First-principles data

| formula | symmetry | case | functional | remark | result |
|---|---|---|---|---|---|
| trigonal InGa5P2Bi4 | P3m1 | - | r2SCAN | - | density of states within about 0.4 eV of the Fermi level 0.127 states/eV per atom |
| tetragonal La2Zn5Al3 | P-4m2 | at 3 GPa | AM05 | - | calculated band gap 0.00 eV |
| tetragonal Ca5Au4Mg | P4/mmm | +2.4% uniaxial strain along [001] | r2SCAN+D3(BJ) | - | calculated band gap 0.00 eV |
| rhombohedral NaBe4Sb3 | R-3m | - | SevenNet-l3i5 (machine-learned potential) | - | elastic constant C11 67.28 GPa; elastic constant C12 70.98 GPa; elastic constant C13 27.80 GPa; elastic constant C33 61.67 GPa; elastic constant C44 3.19 GPa |
| HfAlGe | Cmcm | +1.5% biaxial strain in the (001) plane | PBEsol | - | density of states within about 0.2 eV of the Fermi level 0.419 states/eV per atom; energy relative to the unstrained cell 3.530 meV/atom; mean in-plane stress, positive in tension 2.261 GPa |
| trigonal InAl2NAs2 | P3m1 | - | r2SCAN | - | volume 20.0 Å³ per atom |
| CrMn2Pt | Fm-3m | on the lattice of CrMn2Co | r2SCAN | doubtful | net magnetic moment 1.45 μB per atom |
| NaAgMnTe2 | Cm | at 0.5 GPa | MACE-MPA-0 (machine-learned potential) | - | volume 28.1 Å³ per atom |
| orthorhombic BaSr2FeO5 | Immm | spins ferromagnetic | PBEsol | - | volume 14.2 Å³ per atom |
| orthorhombic PbH3Br | Cmc21 | at 7.5 GPa | r2SCAN+D3(BJ) | - | volume 14.5 Å³ per atom |
| tetragonal Ag3CuS2 | I41/a | +1.6% biaxial strain in the (001) plane, other dimensions held | mTASK | doubtful | hole mass (harmonic mean over directions) 0.860 m_e |
| monoclinic Zr4Se3S | C2 | - | r2SCAN | - | volume 19.6 Å³ per atom |